1. clean (0001) facet of Ru, reaction HfCp(NMe2)3 → Hf(C5H5)(NMe2)2* + NMe2* (HfCp(NMe2)3 = (cyclopentadienyl)tris(dimethylamido)hafnium) at a full inhibitor layer of butanal (bound by butanal → C4H7O* + ½ H2; 3.8 per nm²), less one molecule per cell,, 1.57 nm² cell, gas at 10 Pa: transition-state theory on r2SCAN+rVV10 (remark: not checked against measurements; from a constrained structure, not a true saddle; the inhibitors move aside, over an unknown barrier; the top may be a constrained point on the way into the layer; with estimated vibrations) log10 of the frequency factor for reaction of the adsorbed molecule in s⁻¹ at 250 °C 8.4, log10 of the surface reaction rate constant relative to the adsorbed state, k in s⁻¹, T = 250 °C -1.8
2. amorphous Si3N4 with 4.3 NH2 and 4.3 NH per nm², reaction [C2H3O2]* + Ru(EtCp)2 → EtCp* + [C2H3O2]Ru(EtCp) (Ru(EtCp)2 = bis(ethylcyclopentadienyl)ruthenium) at a full inhibitor layer of acetic acid (bound by AcOH + NH2* → C2H3O2* + NH3; 4.3 per nm²), less one molecule per cell,, 1.16 nm² cell, gas at 10 Pa: transition-state theory on r2SCAN+rVV10 (remark: not checked against measurements; from a constrained structure, not a true saddle; its edge-sharing tetrahedra may be unusually reactive; one patch of a glass that a learned potential made; the slab has a lower form; with estimated vibrations) log10 of the frequency factor for reaction of the adsorbed molecule in s⁻¹ at 250 °C 12.9, log10 of the surface reaction rate constant relative to the adsorbed state, k in s⁻¹, T = 250 °C -37.8
3. Mo native oxide, modeled as a-MoO₃ with 4.1 OH/nm², reaction C3H9Si* + H2O → C3H10OSi + H* at a full inhibitor layer of (dimethylamino)trimethylsilane (bound by SiMe3(NMe2) + H* → SiC3H9* + C2H7N; 2.7 per nm²), 1.46 nm² cell, gas at 10 Pa: transition-state theory on r2SCAN+rVV10 (remark: this method missed its lab check on layers' densities and losses; an approximate top, which may be no true saddle; one patch of a glass that a learned potential made; with estimated vibrations) log10 of the frequency factor for reaction of the adsorbed molecule in s⁻¹ at 250 °C 11.9, log10 of the surface reaction rate constant relative to the adsorbed state, k in s⁻¹, T = 250 °C -0.1
4. clean (110) facet of W, reaction AlMe2(OiPr) → AlC4H10O* + CH3* (AlMe2(OiPr) = isopropoxodimethylaluminium) at a full inhibitor layer of bis(dimethylamino)dimethylsilane (bound by SiMe2(NMe2)2 → SiC4H12N* + C2H6N*; 1.3 per nm²), less one molecule per cell,, 1.48 nm² cell, gas at 10 Pa: transition-state theory on r2SCAN+rVV10 (remark: not checked against measurements; with estimated vibrations) log10 of the frequency factor for reaction of the adsorbed molecule in s⁻¹ at 250 °C 13.1, log10 of the surface reaction rate constant relative to the adsorbed state, k in s⁻¹, T = 250 °C 12.0
5. a-TiO₂ (4.1 OH/nm²), reaction SiMe2(NMe2)2 → SiMe2(NMe2)* + NMe2* (SiMe2(NMe2)2 = bis(dimethylamino)dimethylsilane), 1.46 nm² cell, gas at 10 Pa: transition-state theory on r2SCAN+rVV10 (remark: this method missed its lab check on sticking probabilities; a lower path may exist; one patch of a glass that a learned potential made; with estimated vibrations) log10 of the frequency factor for reaction of the adsorbed molecule in s⁻¹ at 250 °C 11.4, log10 of the surface reaction rate constant relative to the adsorbed state, k in s⁻¹, T = 250 °C 1.4
6. a-HfO₂ (6.7 OH/nm²), reaction [C4H9S]* + HfCl4 → Cl* + [C4H9S]HfCl3 at a full inhibitor layer of butanethiol (bound by BuSH + OH* → C4H9S* + H2O; 3.3 per nm²), less one molecule per cell,, 1.19 nm² cell, gas at 10 Pa: transition-state theory on r2SCAN+rVV10 (remark: not checked against measurements; from a constrained structure, not a true saddle; one patch of a glass that a learned potential made; the constraint may raise the top; with estimated vibrations) log10 of the frequency factor for reaction of the adsorbed molecule in s⁻¹ at 250 °C 13.1, log10 of the surface reaction rate constant relative to the adsorbed state, k in s⁻¹, T = 250 °C 6.2
7. a-SiO₂ (4.1 OH/nm²), reaction [C2H3O2]* + HfCp(OMe)3 → OMe* + [C2H3O2]Hf(C5H5)(OMe)2 (HfCp(OMe)3 = (cyclopentadienyl)trimethoxohafnium) at a full inhibitor layer of acetic acid (bound by AcOH + OH* → C2H3O2* + H2O; 3.4 per nm²), less one molecule per cell,, 1.45 nm² cell, gas at 10 Pa: transition-state theory on r2SCAN+rVV10 (remark: not checked against measurements; one patch of a glass that a learned potential made; the slab has a lower form; with estimated vibrations) log10 of the frequency factor for reaction of the adsorbed molecule in s⁻¹ at 250 °C 13.1, log10 of the surface reaction rate constant relative to the adsorbed state, k in s⁻¹, T = 250 °C 2.0
8. amorphous Al2O3 with 7.2 OH per nm², reaction [C2H3O2]* + MoOF4 → F* + [C2H3O2]MoOF3* at a full inhibitor layer of acetic acid (bound by AcOH + OH* → C2H3O2* + H2O; 5.4 per nm²), 1.11 nm² cell, gas at 10 Pa: transition-state theory on r2SCAN+rVV10 (remark: not checked against measurements; from a constrained structure, not a true saddle; one patch of a glass that a learned potential made; the constraint may raise the top; the reference layer relaxed to a lower form; the slab has a lower form; the top lies beyond the product, and no barrier on the way was located; with estimated vibrations) log10 of the frequency factor for reaction of the adsorbed molecule in s⁻¹ at 400 °C 13.2
9. clean (110) facet of Mo, reaction [C4H9S]* + Mo(MeCp)(CO)2(NO) → [C4H9S]Mo(MeCp)(CO)(NO)* + CO (Mo(MeCp)(CO)2(NO) = dicarbonyl(methylcyclopentadienyl)(nitrosyl)molybdenum) at a full inhibitor layer of butanethiol (bound by BuSH → C4H9S* + ½ H2; 5.9 per nm²), less one molecule per cell,, 1.54 nm² cell, gas at 10 Pa: transition-state theory on r2SCAN+rVV10 (remark: not checked against measurements; from a constrained structure, not a true saddle; the top may be a constrained point on the way into the layer; with estimated vibrations) log10 of the frequency factor for reaction of the adsorbed molecule in s⁻¹ at 250 °C 12.1, log10 of the surface reaction rate constant relative to the adsorbed state, k in s⁻¹, T = 250 °C -8.5
10. clean (111) facet of Cu, reaction Ta(NMe2)5 → Ta(NMe2)4* + NMe2* (Ta(NMe2)5 = pentakis(dimethylamido)tantalum), 0.88 nm² cell, gas at 10 Pa: transition-state theory on r2SCAN+rVV10 (remark: this method missed its lab check on sticking probabilities; crowded by its periodic images; with estimated vibrations) log10 of the frequency factor for reaction of the adsorbed molecule in s⁻¹ at 250 °C 12.7, log10 of the surface reaction rate constant relative to the adsorbed state, k in s⁻¹, T = 250 °C 1.2
11. clean (100)-oriented TiN surface, reaction Ru(chd)(CO)3 → Ru(chd)(CO)2* + CO* (Ru(chd)(CO)3 = tricarbonyl(1,3-cyclohexadiene)ruthenium) at a full inhibitor layer of butanethiol (bound by BuSH → C4H9S* + ½ H2; 5.6 per nm²), 1.78 nm² cell, gas at 10 Pa: transition-state theory on r2SCAN+rVV10 (remark: not checked against measurements; from a constrained structure, not a true saddle; its electronic state is in doubt; the reference layer relaxed to a lower form; with estimated vibrations) log10 of the frequency factor for reaction of the adsorbed molecule in s⁻¹ at 250 °C 11.3, log10 of the surface reaction rate constant relative to the adsorbed state, k in s⁻¹, T = 250 °C -53.7
12. bare Co(0001), reaction Mo(MeCp)(CO)2(NO) → Mo(MeCp)(CO)2* + NO* (Mo(MeCp)(CO)2(NO) = dicarbonyl(methylcyclopentadienyl)(nitrosyl)molybdenum), 0.84 nm² cell, gas at 10 Pa: transition-state theory on r2SCAN+rVV10 (remark: this method missed its lab check on sticking probabilities; a higher saddle may lie on the way; other bonds change too; with estimated vibrations) log10 of the frequency factor for reaction of the adsorbed molecule in s⁻¹ at 250 °C 12.8, log10 of the surface reaction rate constant relative to the adsorbed state, k in s⁻¹, T = 250 °C 7.2
13. Cu₂O(100) with 5.6×10¹⁴ cm⁻² bridging OH (copper native oxide model), reaction HfCp(NMe2)3 → Hf(C5H5)(NMe2)2* + NMe2* (with further changes of bonds; HfCp(NMe2)3 = (cyclopentadienyl)tris(dimethylamido)hafnium), 1.43 nm² cell, gas at 10 Pa: transition-state theory on r2SCAN+rVV10 (remark: this method missed its lab check on sticking probabilities; a lower path may exist; with estimated vibrations) log10 of the frequency factor for reaction of the adsorbed molecule in s⁻¹ at 250 °C 11.6, log10 of the surface reaction rate constant relative to the adsorbed state, k in s⁻¹, T = 250 °C 5.7
14. hydroxylated monoclinic ZrO₂(1̄11) facet bearing 4.5 bridging OH groups per square nanometer, reaction O-H* + MoCl5 → O-MoCl4* + HCl at a full inhibitor layer of (dimethylamino)trimethylsilane (bound by SiMe3(NMe2) + H* → SiC3H9* + C2H7N; 3.0 per nm²), 1.33 nm² cell, gas at 10 Pa: transition-state theory on r2SCAN+rVV10 (remark: not checked against measurements; from a constrained structure, not a true saddle; with estimated vibrations) log10 of the frequency factor for reaction of the adsorbed molecule in s⁻¹ at 400 °C 12.4, log10 of the surface reaction rate constant relative to the adsorbed state, k in s⁻¹, T = 400 °C -5.1